Calculated properties

- aminated monoclinic HfO2(001), with 3.8 bridging NH2 and 3.8 bridging OH per nm², surface Hf atom (bonded to 6 O, and to F of the adsorbate; 1.6 Å below the adsorbate-free surface's top heavy atom) beside reacted HF (split into F (on Hf) and H (on N)), coverage 0.95 per nm²: PBEsol ΔSCF on r2SCAN+rVV10 geometries (remark: its lab check passed, but had no case like this; the surface is metastable, as it has a lower form; other products may be lower; less sure for a transition metal in a compound) core-level Hf 4f7/2 binding-energy shift (relative to the substrate's own line) 0.24 eV